## YHfZr2N4 (R3m)
DFT (r2SCAN) results
formation energy per atom: -1.95 eV per atom